| crystal | case | theory | remark | result |
|---|---|---|---|---|
| Mo(321) surface under thermal ALD of Mo with Mo(CO)6, O3 and H2 supplied in turn | doses: 10 Pa for 2 s then 100 Pa for 10 s then 100 Pa for 10 s, with 5 s purges | a mean-field microkinetic model on RPBE//rev-vdW-DF2 (worse than guessing on published processes) | this model missed its lab check; every site acts as a step edge in the model; the model has no sink for the precursor's carbon, so any that stays limits growth; saturation is unsure, as dense layers rebuild the surface; unlimited, CVD-like growth from an endless supply of gas, with solid Mo4O11 favoured | net Mo growth per cycle (200 °C) 150000 atoms/nm² |
| thermal ALD of MoSi2 on Si-terminated hexagonal MoSi2(10-11) from MoO2Br2, then Si3H8 | doses: 10 Pa for 2 s then 100 Pa for 10 s, with 5 s purges | a mean-field microkinetic model on optB88-vdW//rev-vdW-DF2 (worse than guessing on published processes) | this model missed its lab check; some by-products' volatility is assumed; saturation is unsure, as dense layers rebuild the surface; no growth of MoSi2, with solid SiO2 favoured; that may be false, as this functional puts deposition too far uphill | net Mo growth per cycle (400 °C) 0.00 atoms/nm²; net Si growth per cycle (400 °C) 0.00 atoms/nm² |